Calculations on orthorhombic ScGe2 (scandium digermanide) (Cmcm, no. 63) (ISPIN = 1) with r2SCAN yield a formation energy of -0.57 eV/atom.
With r²SCAN+U, we obtain for tetragonal O6Ru2Ti (P4_2/mnm, no. 136) (ISPIN = 1) a formation energy of -1.88 eV/atom.
With r2SCAN, we obtain for monoclinic AsLa5Ni2 (P2_1/c, no. 14) a formation energy of -0.57 eV/atom.
With r²SCAN+rVV10, we obtain for monoclinic BiSb2Se5 (C2/m, no. 12) a formation energy of -0.29 eV/atom.
Calculations on monoclinic Sb3Si2 (P2_1/m, no. 11) with r²SCAN+rVV10 yield a formation energy of 0.04 eV/atom.
With r²SCAN+rVV10, we obtain for orthorhombic MnS2Sn (Pnma, no. 62) a formation energy of -0.78 eV/atom.
With r²SCAN+rVV10, we obtain for CrSI (Pmmn) a formation energy of -0.86 eV/atom.
With r²SCAN+U+rVV10, we obtain for monoclinic I5VY (C2/m, no. 12) a formation energy of -1.24 eV/atom.
With r2SCAN, we obtain for monoclinic GaOSr (P2_1/m, no. 11) a formation energy of -1.85 eV/atom.
Calculations on monoclinic Ge5Ti (P2_1/m, no. 11) with r2SCAN yield a formation energy of -0.15 eV/atom.
With r2SCAN, we obtain for TaRhZn (I4mm) a formation energy of -0.33 eV/atom.
With r2SCAN, we obtain for orthorhombic Ag2Ca2O5Si (Ama2, no. 40) a formation energy of -2.34 eV/atom.
Calculations on filled skutterudite Fe4NaSb12 with r2SCAN yield a formation energy of -0.02 eV/atom.
Calculations on orthorhombic MgGeN2 (Pna21) with r²SCAN+rVV10 yield a formation energy of -0.79 eV/atom.
Calculations on tenorite (cupric oxide) with HSE06 yield a formation energy of -0.71 eV/atom. In experiments on it, the formation enthalpy is -157.3 kJ/mol (tenorite, 298 K).
With r2SCAN, we obtain for monoclinic CrGeY6 (Pm, no. 6) a formation energy of -0.15 eV/atom.